Computed values

Within LDA on r2SCAN+rVV10 geometries, a free-standing HfO2 slab (parent phase: monoclinic P21/c, orientation: (100), cation layers: 6) (uncovered surfaces, 2×1 periodic cell) (remark: not checked against measurements) is found to have a surface energy (mean of both faces) of 2.03 J/m2, a ΔE vs. bulk monoclinic (P21/c) of 575.5 meV per cation and an absolute difference in E_vac between the top and bottom surfaces of 0.00 eV.

Within PBEsol on r2SCAN+rVV10 geometries, a free-standing (-111) film of 5 cation layers cut from monoclinic (P21/c) Hf0.5Zr0.5O2 (Hf and Zr in alternate planes, in-plane lattice relaxed, with areas as cut, bare) (remark: not checked against measurements) is found to have a surface energy (mean of both faces) of 1.09 J/m2, a ΔE vs. bulk monoclinic (P21/c) of 298.2 meV per cation and an absolute difference in E_vac between the top and bottom surfaces of 0.02 eV.

a slab model of the cubic ZrO2 (110) surface (Fm-3m, free-standing, 7 cation layers) (adsorbate-free, no symmetry breaking allowed) was studied in LDA on r2SCAN+rVV10 geometries (remark: not checked against measurements; keeps its phase only while its symmetry is held), where its surface energy (mean of both faces) equals 1.69 J/m2, its ΔE vs. bulk monoclinic (P21/c) equals 643.0 meV per cation and its absolute difference in E_vac between the top and bottom surfaces equals 0.00 eV.